When an N atom (in a molecule with no bond to the surface; bonded to 2 C and Si; accepting an H bond from O) of intact adsorbed SiMe3(NEt2) on α-cristobalite SiO2(101) with 4.9 single silanols per nm² (coverage 0.61 per nm²) is calculated with r2SCAN+rVV10, the N-C bond distance is 1.48 Å, the N-Si bond distance is 1.78 Å, the accepted H-bond length (H···acceptor, O donor) is 1.61 Å and the Δz above the uppermost heavy atom of the adsorbate-free surface is 2.0 Å.